DFT results

We ran rev-vdW-DF2//r2SCAN+rVV10 on the reaction Cl* + H* → HCl(g) (recombinative desorption) at two top atoms that surface each other across a trough (Si-Cl and Ge-H) on H-covered Si(110) surface, apart from the reacting sites (A = 1.25 nm² per surface cell) (remark: r2SCAN+rVV10 missed its lab check on barriers) and found that its ΔE‡ is 2.45 eV, its reverse barrier from the adsorbed products is -0.08 eV and its overall energy barrier including desorption (largest rise from any state to a later one) is 2.75 eV.

We ran optB88-vdW//r2SCAN+rVV10 on the reaction BuSH → SBu* + H* (by S-H scission, opening one of the surface's Si-Si bonds; BuSH = butanethiol) on Si(100)-(2×1) with one Si–OH and one Si–H per dimer and all Si–OH sites along the same edge of the row (A = 1.18 nm² per cell) (remark: r2SCAN+rVV10 missed its lab check on barriers) and found that its reaction barrier from the adsorbed state is 1.58 eV and its ΔETS (vs. separated reactants) is 0.80 eV.

We ran rev-vdW-DF2//r2SCAN+rVV10 on the reaction GeH4(g) + Cl* → H* + GeH3Cl(g) (exchange with a surface group; the two bonds swap partners) at a surface Si atom on Si(001)-(2×1):Cl with a single C atom directly beneath the reaction site (A = 2.36 nm² per surface cell) (remark: not checked against measurements) and found that its energy barrier measured from the adsorbed state is 1.45 eV, its relative energy of the transition state (zero = separated reactants) is 1.31 eV, its reverse barrier from the adsorbed products is 1.35 eV and its overall energy barrier including desorption (largest rise from any state to a later one) is 1.45 eV.

When the reaction Ru(dmpd)2 → C14H21Ru* + H* (by C-H scission; Ru(dmpd)2 = bis(2,4-dimethylpentadienyl)ruthenium) on Mo(110) (clean surface) (A = 1.12 nm² per cell) is calculated with optB88-vdW//r2SCAN+rVV10 (remark: r2SCAN+rVV10 missed its lab check on barriers; the adsorbed molecule has a nearly broken bond), the reaction barrier from the adsorbed state is 0.31 eV.

When the reaction CoCp(CO)2 → CoC7H5O2* (in which the surface's Si-N bond parts; CoCp(CO)2 = dicarbonyl(cyclopentadienyl)cobalt) on a-Si3N4 with 4.3 NH2/nm² and 4.3 NH/nm² (A = 1.16 nm² per cell) is calculated with optB88-vdW//r2SCAN+rVV10 (remark: r2SCAN+rVV10 missed its lab check on barriers; its edge-sharing tetrahedra may be unusually reactive; one patch of a glass that a learned potential made; the slab has a lower form), the reaction barrier from the adsorbed state is 1.48 eV and the ΔETS (vs. separated reactants) is 0.67 eV.

We ran HSE06-D3(BJ)//r2SCAN+rVV10 on the etch step (*CH2)2(*O)SiF + HCl(g) → (*CH2)(*O)SiClF + *CH3 (HCl breaking the Si-C back bond; CH2 in place of two of the site's O neighbours) on α-cristobalite SiO2(101) with 4.9 single silanols per nm² (1.63 nm² cell) (remark: r2SCAN+rVV10 missed its lab check on barriers) and found that its energy barrier from the adsorbed state is 2.03 eV, its apparent activation barrier relative to the separated reactants is 1.53 eV and its transition-state energy relative to the final state, ETS − EFS is 1.52 eV.

When the reaction ZrCl4 → ZrCl3* + Cl* (dissociative adsorption) on bare TiN(100) surface (A = 1.16 nm² per surface cell) is calculated with RPBE//r2SCAN+rVV10 (remark: r2SCAN+rVV10 missed its lab check on barriers; its electronic state is in doubt), the energy barrier measured from the adsorbed state is 1.33 eV, the relative energy of the transition state (zero = separated reactants) is -0.21 eV and the reverse barrier height Eb,rev is 0.11 eV.

We ran r2SCAN+rVV10 on the reaction Mo(C6H6)2 → C12H11Mo* + H* (by C-H scission) at a full inhibitor layer of (dimethylamino)trimethylsilane (bound by SiMe3(NMe2) → SiC5H14N* + ½ H2; 2.0 per nm²) on W(110) (clean surface) (A = 1.48 nm² per cell) (remark: not checked against measurements; the inhibitors move aside, over an unknown barrier) and found that its reaction barrier from the adsorbed state is 1.60 eV.

We ran r2SCAN+rVV10 on the reaction PC4H11O3* + PC4H10O3* → P2C8H19O5* + H2O* at a full inhibitor layer of butylphosphonic acid (bound by BuPO3H2 → PC4H10O3* + ½ H2; 5.7 per nm²) on bare Ru(0001) (1.57 nm² cell) (remark: this method missed its lab check on layers' densities and losses; a lower path may exist; other bonds change too) and found that its energy barrier to reaction is 1.63 eV.

We ran r2SCAN+rVV10 on the etch step (*Ge)3GeH + HCl(g) → (*Ge)3GeCl + H2(g) (HCl replacing H) on Ge(111), with one H on each top Ge atom (1.25 nm² cell) (remark: this method missed its lab check on barriers) and found that its activation energy Ea with respect to the adsorbed reactant state is 1.18 eV, its transition state energy ETS referenced to the free reactants is 1.04 eV, its reverse barrier from the adsorbed products is 1.81 eV and its overall energy barrier (largest increase from any state to a subsequent one, including desorption) is 1.18 eV.

We ran r2SCAN+rVV10 on the reaction O-H* + AlMe3 → O-AlMe2* + CH4 (first ligand exchange) on hydroxylated TiO2 (anatase) (001), 4.7 terminal OH/nm^2 (A = 1.28 nm² per surface cell) (remark: this method missed its lab check on barriers) and found that its energy barrier measured from the adsorbed state is 0.35 eV and its relative energy of the transition state (zero = separated reactants) is -1.04 eV.

When the reaction RuO4 → RuO4* (between the inhibitors) at a full inhibitor layer of 1-hexyne (bound by BuCCH → C6H9* + ½ H2; 6.1 per nm²) on Cu(111) (clean surface) (A = 1.48 nm² per cell) is calculated with optB88-vdW//r2SCAN+rVV10 (remark: not checked against measurements; the adsorbed precursor is ionized, so this holds only at about one per cell; the inhibitors move aside, over an unknown barrier; the top may be a constrained point on the way into the layer), the reaction barrier from the adsorbed state is 1.37 eV.

We ran r2SCAN+rVV10 on the reaction SiCl2(g) + H* → SiHCl2* (insertion in a surface bond) at a surface Si atom on H-covered Si(001)-2×1, with one P atom just under the site (2.36 nm² cell) (remark: not checked against measurements; a barrierless path may exist; its electronic state is in doubt; other bonds change too) and found that its activation barrier from the start of the path is 0.55 eV, its relative energy of the transition state (zero = separated reactants) is -0.53 eV and its reverse barrier height Eb,rev is 1.47 eV.

We ran optB88-vdW//r2SCAN+rVV10 on the reaction C2H5S* → C2H4 + S* + H* at a full inhibitor layer of ethanethiol (bound by EtSH + OH* → C2H5S* + H2O; 3.3 per nm²) on amorphous HfO2 with 6.7 OH/nm² (A = 1.19 nm² per cell) (remark: r2SCAN+rVV10 missed its lab check on layers' densities and losses; one patch of a glass that a learned potential made; the reference surface relaxed to a lower form) and found that its energy barrier to reaction is 1.98 eV, its ΔE_rxn to the adsorbed products is 1.28 eV, its overall reaction energy to the desorbed, non-interacting products is 1.77 eV and its energy of desorption of the volatile product is 0.49 eV.

We ran rev-vdW-DF2 on r2SCAN+rVV10 geometries on the reaction Si-O + NH3 → Si-NH2 + H-O of one molecule with one Si-O bond in vitreous Si4O5N2 (for the bond with the lowest-lying transition state identified) (remark: barely checked against measurements; a learned potential made the glass; probably about 0.2 eV too low, to judge by coupled cluster on molecules) and found that its activation energy relative to the molecule's lowest-energy state next to the bond is 0.54 eV.